PBE gives Na2VAlO4 (C2/m) (no spin) a DOS within ~0.4 eV of EF of 0.575 states/eV per atom.
LDA predicts that AlTi6SiC4 (P-6m2, hexagonal) (biaxial ε∥ = +1%, (0001) plane) (remark: doubtful: the average over energy may be far from the value at the Fermi level itself, and can even change the other way) has a DOS within ~0.4 eV of EF of 0.320 states/eV per atom.
PBEsol predicts that NbTa7C2N2 (Pm, monoclinic) (biaxial ε∥ = -3.6%, (010) plane) has a DOS within ~0.4 eV of EF of 0.345 states/eV per atom, an elastic strain energy of 64.02 meV per atom and an average in-plane normal stress (+ tensile, − compressive) of -22.51 GPa.
PBEsol predicts that TiNbGeSi3 (C222) (on the lattice of TiZrGeSi3) has a DOS within ~0.4 eV of EF of 0.322 states/eV per atom.
r2SCAN+D3(BJ) predicts that Bi2Lu2AsCl (P3m1, trigonal) (pressure: 4 GPa) has a DOS within ~0.4 eV of EF of 0.579 states/eV per atom.
r2SCAN+rVV10 predicts that Zr4SSeTe6 (Pm, monoclinic) (remark: doubtful) has a DOS within ~0.4 eV of EF of 0.334 states/eV per atom.
revPBE predicts that Ti2W2AlC3 (titanium tungsten aluminum carbide) (P3m1, trigonal) has a DOS within ~0.4 eV of EF of 0.291 states/eV per atom.
r2SCAN gives LuAu3Al7 (R-3c) (-1% uniaxial strain along [11-20]) a DOS within ~0.4 eV of EF of 0.176 states/eV per atom, an elastic strain energy of 0.761 meV per atom and a uniaxial tensile stress (negative in compression) of -1.450 GPa.
PBEsol gives AgCu2Al (P3m1) (remark: doubtful) a DOS within ~0.4 eV of EF of 0.255 states/eV per atom.
WC predicts that intermetallic NbWAl10 (R-3, rhombohedral) has a DOS within ~0.4 eV of EF of 0.217 states/eV per atom.
PBE predicts that Fe2ZnHgSb4 (iron zinc mercury antimonide) (P-3m1, trigonal) has a DOS within ~0.4 eV of EF of 0.787 states/eV per atom, a spin polarization around the Fermi energy of -48.50 % and a maximum spin magnetic moment on a single atom of 1.295 μ_B.
PBEsol predicts that intermetallic BaPb3 (R-3m, rhombohedral) ((0001) biaxial strain, ε∥ = -2.25%, ε⊥ = 0) has a DOS within ~0.4 eV of EF of 0.488 states/eV per atom and an average in-plane normal stress (+ tensile, − compressive) of -2.027 GPa.
GFN1-xTB (tight binding) predicts that W3ReS8 (tungsten rhenium sulfide) (Pmm2, orthorhombic) (+2.4% strain along the [001] axis, no transverse cell relaxation) (remark: doubtful: it relaxed to a cell whose proportions differ from the given one's by over 8%) has a DOS within ~0.4 eV of EF of 0.209 states/eV per atom, an elastic strain energy of 4.377 meV per atom and a uniaxial tensile stress (negative in compression) of 3.449 GPa.
PBE+D3(BJ) gives WMo2VS8 (Pmm2) (+4.5% biaxial strain in the (001) plane) a DOS within ~0.4 eV of EF of 0.253 states/eV per atom, an elastic strain energy of 26.62 meV per atom and an average in-plane normal stress (+ tensile, − compressive) of 5.051 GPa.
LAK gives Nb2Pt3SSe9 (P3m1) (on the lattice of V2Pt3SSe9) a DOS within ~0.4 eV of EF of 0.354 states/eV per atom.
LDA gives NbTaCN (Cm, monoclinic) (-3.6% strain along the [010] axis, no transverse cell relaxation) a DOS within ~0.4 eV of EF of 0.368 states/eV per atom.
rev-vdW-DF2 predicts that SnW2TaSe3S5 (P3m1, trigonal) (biaxial ε∥ = +0.8%, (0001) plane) (remark: doubtful: the result may owe much to the strain of another method's geometry) has a DOS within ~0.4 eV of EF of 0.327 states/eV per atom.
PBE predicts that HfTi3Si4 (hafnium titanium silicide) (Pmn21, orthorhombic) (Pmn21 ordered phase, 20% dissimilar pairs) has a DOS within ~0.4 eV of EF of 0.395 states/eV per atom and an E − E(P21/m order, 30% unlike pairs) of -6.434 meV per atom.
AM05 gives C14 YMg2 (P63/mmc) a DOS within ~0.4 eV of EF of 1.121 states/eV per atom.
PBEsol predicts that TaVN2 (tantalum vanadium nitride) (P-6, hexagonal) ([1-100], [11-20] shear strain component = +1.8%) has a DOS within ~0.4 eV of EF of 0.232 states/eV per atom, an elastic strain energy of 1.588 meV per atom and a shear component of the stress tensor of 2.729 GPa.
LAK predicts that ZrVSi4 (zirconium vanadium silicide) (P2, monoclinic) has a DOS within ~0.4 eV of EF of 0.316 states/eV per atom.
r2SCAN gives Mn2PCl (Cm, monoclinic) a DOS within ~0.4 eV of EF of 0.412 states/eV per atom and a maximum spin magnetic moment on a single atom of 3.576 μ_B.
vdW-DF-C09 predicts that V2TaNbO8 (Pm) (spins alternating (010) planes) has a DOS within ~0.4 eV of EF of 0.589 states/eV per atom and a maximum spin magnetic moment on a single atom of 1.143 μ_B.
r2SCAN+D3(BJ) gives Re2Mo2SSe7 (P3m1, trigonal) a DOS within ~0.4 eV of EF of 0.560 states/eV per atom.